Calculated properties

C15H11NO4 [P-1] by r2SCAN + SOC -> magnitude of the valence-band spin splitting 0.00 meV, valence-band spin-splitting coefficient α 0.00 eV Å, conduction-electron spin splitting 0.00 meV, conduction-band spin-splitting coefficient α 0.00 eV Å
Nb2Rh2InBi [I-42d] by r2SCAN + SOC -> magnitude of the valence-band spin splitting 0.00 meV, valence-band spin-splitting coefficient α 0.07 eV Å, conduction-electron spin splitting 0.00 meV